We ran r2SCAN with spin-orbit coupling on InGaAs2 in Pmc21 and found that its valence-band-edge valley splitting calculated with r²SCAN is 0.000 meV.